[MS-PBEl] BaSrMnZn2As2O2 (space group I4mm, tetragonal) (remark: doubtful: it includes the strain energy of another functional's geometry): ΔE_f = -1.35 eV atom⁻¹
[r2SCAN-L] CaSnF6 (space group Fm-3m, cubic): ΔE_f = -3.16 eV atom⁻¹
[r²SCAN] La2CoFeSi4 (space group Amm2, orthorhombic): ΔE_f = -0.64 eV atom⁻¹
[r²SCAN] filled skutterudite CaOs4Sb12 (remark: doubtful: it includes the strain energy of another functional's geometry): ΔE_f = -0.18 eV atom⁻¹